| crystal | symmetry | functional | result |
|---|---|---|---|
| wurtzite MgTe | P63mc | the study of doping limits (r2SCAN+rVV10, against HSE06's band edges) | p-type doping limit above the valence-band top 0.22 eV; n-type doping limit below the conduction-band bottom 0.03 eV |
| Sr$_{2}$H$_{3}$Br | P$\bar{3}$m1 | the study of doping limits (r2SCAN, against HSE06's band edges) | p-type doping limit above the valence-band top 1.41 eV; n-type doping limit below the conduction-band bottom 0.23 eV; lower doping limit 0.23 eV |
| calcium beryllium phosphide (CaBe$_{2}$P$_{2}$) | P$\bar{3}$m1 | the study of doping limits (r2SCAN+rVV10, against HSE06's band edges) | p-type doping limit above the valence-band top -0.84 eV; n-type doping limit below the conduction-band bottom -0.28 eV |
| calcium magnesium copper phosphide (Ca$_{2}$Mg$_{2}$CuP$_{3}$) | P6$_{3}$/mmc | the study of doping limits (r2SCAN+rVV10, against HSE06's band edges) | p-type doping limit above the valence-band top -0.99 eV; n-type doping limit below the conduction-band bottom 0.30 eV |
| sodium indium iodide (NaInI$_{2}$) | R$\bar{3}$m | the study of doping limits (r2SCAN+rVV10, against HSE06's band edges) | p-type doping limit above the valence-band top 0.24 eV; n-type doping limit below the conduction-band bottom 1.66 eV; lower doping limit 0.24 eV |
| beryllium nitride (Be$_{3}$N$_{2}$) | Ia$\bar{3}$ | the study of doping limits (r2SCAN, against HSE06's band edges) | p-type doping limit above the valence-band top 1.12 eV |
| tetragonal TlInSe$_{2}$ | - | the study of doping limits (r2SCAN+rVV10, against HSE06's band edges) | p-type doping limit above the valence-band top -0.67 eV; n-type doping limit below the conduction-band bottom -0.19 eV |
| Zn2GaSe3Br | P1 | the study of doping limits (r2SCAN+rVV10, against HSE06's band edges) | p-type doping limit above the valence-band top 0.93 eV; n-type doping limit below the conduction-band bottom 0.84 eV; lower doping limit 0.84 eV |
| Ca3AsN | Pnma | the study of doping limits (r2SCAN+rVV10, against HSE06's band edges) | p-type doping limit above the valence-band top -0.26 eV; n-type doping limit below the conduction-band bottom -0.65 eV |
| barium hafnium nitride (BaHfN$_{2}$) | P4/nmm | the study of doping limits (r2SCAN+rVV10, against HSE06's band edges) | p-type doping limit above the valence-band top 0.25 eV; n-type doping limit below the conduction-band bottom -0.96 eV; higher doping limit 0.25 eV |
| potassium zinc phosphide (K$_{4}$ZnP$_{2}$) | R$\bar{3}$m | the study of doping limits (r2SCAN, against HSE06's band edges) | p-type doping limit above the valence-band top 0.71 eV; n-type doping limit below the conduction-band bottom -0.83 eV |
| rock-salt MgSe | Fm$\bar{3}$m | the study of doping limits (r2SCAN+rVV10, against HSE06's band edges) | p-type doping limit above the valence-band top -0.27 eV; n-type doping limit below the conduction-band bottom -0.35 eV |